{"compound": "amorphous mixed oxide of indium, gallium and zinc in the atomic proportions 3:1:1", "system": "O atom (bonded to 4 In; 3.61 Å from the defect) at an O vacancy (charge 0; the missing O was bonded to 3 In; nearest metals In at 1.7 Å, In at 1.9 Å, In at 2.0 Å, In at 3.6 Å and Zn at 3.7 Å)", "method": "HSE06 on r2SCAN geometries", "remark": "such values missed their lab check; a learned potential made the glass; the sign means little, as η is near 1", "¹⁷O NMR quadrupolar coupling parameter C_Q [MHz]": 1.62}
{"compound": "amorphous InGaO_x (In/Ga = 1/2)", "system": "O atom (bonded to 3 In and 1 Ga at 1.98 to 2.25 Å), undefected host, quenched structure no. 3", "method": "r2SCAN with semicore states", "remark": "such values missed their lab check; a learned potential made the glass", "¹⁷O NMR quadrupolar coupling parameter C_Q [MHz]": -2.29}
{"compound": "amorphous Ga-Zn oxide (Ga:Zn = 1:1)", "system": "O atom (bonded to 2 Ga and 2 Zn; to 1 Ga and 2 Zn without the defect; 2.93 Å from the defect) at an O vacancy (charge 0; the missing O was bonded to 3 Ga; nearest metals Ga at 1.6 Å, Ga at 1.7 Å, Ga at 2.4 Å, Zn at 3.0 Å and Zn at 3.4 Å)", "method": "r2SCAN", "remark": "such values missed their lab check; a learned potential made the glass", "¹⁷O NMR quadrupolar coupling parameter C_Q [MHz]": -2.04, "quadrupolar asymmetry": 0.71}
{"compound": "amorphous mixed oxide of indium, gallium and zinc in the atomic proportions 3:2:1", "system": "O atom (bonded to 1 In and 3 Ga; to 3 Ga without the defect; 2.89 Å from the defect) at an O vacancy holding one H (charge -1; as H on metal; the missing O was bonded to 2 In and 2 Ga; nearest metals Ga at 1.6 Å, In at 2.1 Å, Ga at 2.2 Å, In at 2.8 Å and Zn at 3.4 Å)", "method": "HSE06 on r2SCAN geometries", "remark": "such values missed their lab check; a learned potential made the glass; it may ionize in a larger cell; metals trap two of the electrons, and in HSE06 such forms are almost never as stable as charge +1", "¹⁷O NMR quadrupolar coupling parameter C_Q [MHz]": 4.54}
{"compound": "amorphous InGaO_x (In/Ga = 3/1)", "system": "O atom (bonded to 3 In and 1 Ga; to 2 In and 1 Ga without the defect; 2.52 Å from the defect) at interstitial H (charge -1; as H on metal; nearest metals In at 1.9 Å, In at 2.0 Å, Ga at 2.7 Å, In at 3.2 Å and In at 3.2 Å)", "method": "r2SCAN", "remark": "such values missed their lab check; a learned potential made the glass; usually not the lowest form at this charge; includes a lasting rearrangement of the glass", "¹⁷O NMR quadrupolar coupling parameter C_Q [MHz]": -1.47, "quadrupolar asymmetry": 0.87}
{"compound": "non-crystalline Ga₂O₃", "system": "O atom (bonded to 3 Ga; 4.00 Å from the defect) (the higher in coupling of 2 such) at interstitial H (charge -1; as a hydroxyl; nearest metals Ga at 2.4 Å, Ga at 2.6 Å, Ga at 3.0 Å, Ga at 3.4 Å and Ga at 3.4 Å)", "method": "r2SCAN", "remark": "such values missed their lab check; a learned potential made the glass; metals trap two of the electrons; includes a lasting rearrangement of the glass", "¹⁷O NMR quadrupolar coupling parameter C_Q [MHz]": 6.18, "quadrupolar asymmetry": 0.47}
{"compound": "amorphous In-Ga oxide (In:Ga = 1:5)", "system": "O atom (bonded to 4 Ga; 3.93 Å from the defect) at interstitial H (charge -1; as a hydroxyl; nearest metals Ga at 2.2 Å, Ga at 2.4 Å, In at 2.7 Å, In at 3.0 Å and Ga at 3.2 Å)", "method": "HSE06 on r2SCAN geometries", "remark": "such values missed their lab check; a learned potential made the glass; metals trap two of the electrons, and in HSE06 such forms are almost never as stable as charge +1; includes a lasting rearrangement of the glass", "¹⁷O NMR quadrupolar coupling parameter C_Q [MHz]": 2.77}
{"compound": "amorphous mixed oxide of indium, gallium and zinc in the atomic proportions 2:1:3", "system": "O atom (bonded to 2 In and 1 Zn; 3.19 Å from the defect) at interstitial H (charge -1; as H on metal; nearest metals Ga at 1.6 Å, In at 1.9 Å, Zn at 2.7 Å, Zn at 3.0 Å and Ga at 3.2 Å)", "method": "LAK on r2SCAN geometries", "remark": "such values missed their lab check; a learned potential made the glass; usually not the lowest form at this charge", "¹⁷O NMR quadrupolar coupling parameter C_Q [MHz]": 5.34}
{"compound": "amorphous mixed oxide of indium, gallium and zinc in the atomic proportions 2:1:2", "system": "O atom (bonded to 1 In, 1 Ga and 1 Zn; 3.00 Å from the defect) at an O vacancy holding two H (charge +2; as one H on metal and a hydroxyl; the missing O was bonded to 1 In, 1 Ga and 1 Zn; nearest metals Ga at 1.7 Å, In at 2.3 Å, Zn at 2.4 Å, In at 3.3 Å and Zn at 3.4 Å)", "method": "HSE06 on r2SCAN geometries", "remark": "such values missed their lab check; a learned potential made the glass", "¹⁷O NMR quadrupolar coupling parameter C_Q [MHz]": 4.27}
{"compound": "amorphous GaZnO_x (Ga/Zn = 5/1)", "system": "O atom (bonded to 2 Ga and 1 Zn; 3.75 Å from the defect) at an O vacancy (charge 0; the missing O was bonded to 3 Ga; nearest metals Ga at 1.5 Å, Ga at 1.8 Å, Ga at 2.4 Å, Zn at 3.2 Å and Ga at 3.5 Å)", "method": "r2SCAN", "remark": "such values missed their lab check; a learned potential made the glass", "¹⁷O NMR quadrupolar coupling parameter C_Q [MHz]": 6.35, "quadrupolar asymmetry": 0.67}
{"compound": "amorphous mixed oxide of indium, gallium and zinc in the atomic proportions 2:3:1", "system": "O atom (bonded to 2 In, 1 Ga and 1 Zn at 1.87 to 2.24 Å), undefected host, quenched structure no. 7", "method": "r2SCAN with semicore states", "remark": "such values missed their lab check; a learned potential made the glass", "¹⁷O NMR quadrupolar coupling parameter C_Q [MHz]": 4.06}
{"compound": "amorphous GaZnO_x (Ga/Zn = 2/1)", "system": "O atom (bonded to 2 Ga and 1 Zn; 3.97 Å from the defect) at an O vacancy (charge 0; the missing O was bonded to 3 Ga; nearest metals Ga at 1.4 Å, Ga at 1.5 Å, Ga at 2.8 Å, Ga at 3.4 Å and Ga at 3.6 Å)", "method": "HSE06 on r2SCAN geometries", "remark": "such values missed their lab check; a learned potential made the glass; includes a lasting rearrangement of the glass", "¹⁷O NMR quadrupolar coupling parameter C_Q [MHz]": 5.16}
{"compound": "amorphous InGaZnO4 of low density (5.24 g/cm³)", "system": "O atom (bonded to 1 In, 1 Ga and 2 Zn; 3.76 Å from the defect) at an O vacancy holding one H (charge -1; as H on metal; the missing O was bonded to 1 In, 1 Ga and 1 Zn; nearest metals Ga at 1.5 Å, Zn at 1.7 Å, In at 2.3 Å, Zn at 3.0 Å and Zn at 3.3 Å)", "method": "r2SCAN", "remark": "such values missed their lab check; a learned potential made the glass; it may ionize in a larger cell; metals trap two of the electrons, and in HSE06 such forms are almost never as stable as charge +1", "¹⁷O NMR quadrupolar coupling parameter C_Q [MHz]": -3.03, "quadrupolar asymmetry": 0.73}
{"compound": "amorphous InZnO_x (In/Zn = 1/2)", "system": "O atom (bonded to 1 In and 3 Zn; to 2 In and 2 Zn without the defect; 1.75 Å from the defect) at interstitial H (charge -1; as a hydroxyl; nearest metals Zn at 2.4 Å, Zn at 2.4 Å, In at 2.6 Å, In at 2.7 Å and Zn at 2.7 Å)", "method": "r2SCAN", "remark": "such values missed their lab check; a learned potential made the glass; it may ionize in a larger cell; metals trap two of the electrons, and in HSE06 such forms are almost never as stable as charge +1; includes a lasting rearrangement of the glass", "¹⁷O NMR quadrupolar coupling parameter C_Q [MHz]": 1.22, "quadrupolar asymmetry": 0.60}
{"compound": "amorphous InZnO_x (In/Zn = 5/1)", "system": "O atom (bonded to 4 In at 2.11 to 2.46 Å), undefected host, quenched structure no. 4", "method": "r2SCAN with semicore states", "remark": "such values missed their lab check; a learned potential made the glass", "¹⁷O NMR quadrupolar coupling parameter C_Q [MHz]": 3.40}
{"compound": "amorphous mixed oxide of indium, gallium and zinc in the atomic proportions 1:2:1", "system": "O atom (bonded to 1 In and 2 Ga; 2.57 Å from the defect) at interstitial H (charge -1; as H on metal; nearest metals Zn at 1.6 Å, Ga at 1.9 Å, Ga at 3.0 Å, Ga at 3.1 Å and Ga at 3.2 Å)", "method": "HSE06 on r2SCAN geometries", "remark": "such values missed their lab check; a learned potential made the glass; usually not the lowest form at this charge", "¹⁷O NMR quadrupolar coupling parameter C_Q [MHz]": 6.64}
{"compound": "amorphous In-Ga-Zn oxide (In:Ga:Zn = 10:1:1)", "system": "O atom (bonded to 3 In; 3.00 Å from the defect) at interstitial H (charge -1; as a hydroxyl; nearest metals In at 2.7 Å, In at 2.8 Å, Zn at 2.9 Å, In at 3.2 Å and In at 3.3 Å)", "method": "r2SCAN", "remark": "such values missed their lab check; a learned potential made the glass; it may ionize in a larger cell; metals trap two of the electrons, and in HSE06 such forms are almost never as stable as charge +1", "¹⁷O NMR quadrupolar coupling parameter C_Q [MHz]": 4.02, "quadrupolar asymmetry": 0.55}
{"compound": "amorphous GaZnO_x (Ga/Zn = 1/5)", "system": "O atom (bonded to 4 Zn at 1.94 to 2.30 Å), undefected host, quenched structure no. 3", "method": "LAK on r2SCAN geometries", "remark": "such values missed their lab check; a learned potential made the glass", "¹⁷O NMR quadrupolar coupling parameter C_Q [MHz]": 1.80}
{"compound": "amorphous In-Ga-Zn oxide (In:Ga:Zn = 1:4:1)", "system": "O atom (bonded to 2 Ga and 2 Zn; 2.69 Å from the defect) at an O vacancy holding one H (charge -1; as H on metal; the missing O was bonded to 1 In, 1 Ga and 2 Zn; nearest metals Zn at 1.9 Å, Zn at 2.0 Å, Ga at 2.2 Å, In at 2.2 Å and Ga at 3.4 Å)", "method": "r2SCAN", "remark": "such values missed their lab check; a learned potential made the glass; metals trap two of the electrons, and in HSE06 such forms are almost never as stable as charge +1; includes a lasting rearrangement of the glass; the sign means little, as η is near 1", "¹⁷O NMR quadrupolar coupling parameter C_Q [MHz]": 3.47, "quadrupolar asymmetry": 0.93}
{"compound": "non-crystalline In₂O₃", "system": "O atom (bonded to 4 In at 2.10 to 2.54 Å), undefected host, quenched structure no. 5", "method": "r2SCAN with semicore states", "remark": "such values missed their lab check; a learned potential made the glass", "¹⁷O NMR quadrupolar coupling parameter C_Q [MHz]": 3.32}
{"compound": "amorphous mixed oxide of indium, gallium and zinc in the atomic proportions 1:1:2", "system": "O atom (bonded to 1 In and 3 Zn at 1.96 to 2.28 Å), undefected host, quenched structure no. 7", "method": "LAK on r2SCAN geometries", "remark": "such values missed their lab check; a learned potential made the glass", "¹⁷O NMR quadrupolar coupling parameter C_Q [MHz]": 2.49}
{"compound": "amorphous InGaO_x (In/Ga = 2/1)", "system": "O atom (bonded to 2 In and 2 Ga at 1.90 to 2.45 Å), undefected host, quenched structure no. 6", "method": "LAK on r2SCAN geometries", "remark": "such values missed their lab check; a learned potential made the glass; the sign means little, as η is near 1", "¹⁷O NMR quadrupolar coupling parameter C_Q [MHz]": -2.32}
{"compound": "amorphous InZnO_x (In/Zn = 1/5)", "system": "O atom (bonded to 2 In and 2 Zn at 1.96 to 2.23 Å), undefected host, quenched structure no. 5", "method": "r2SCAN with semicore states", "remark": "such values missed their lab check; a learned potential made the glass", "¹⁷O NMR quadrupolar coupling parameter C_Q [MHz]": 4.22}
{"compound": "amorphous In-Ga-Zn oxide (In:Ga:Zn = 1:3:6)", "system": "O atom (bonded to 1 Ga and 2 Zn at 1.85 to 1.92 Å) (the higher in coupling of 2 such), defect-free, quenched sample 6", "method": "r2SCAN with semicore states", "remark": "such values missed their lab check; a learned potential made the glass", "¹⁷O NMR quadrupolar coupling parameter C_Q [MHz]": 5.52}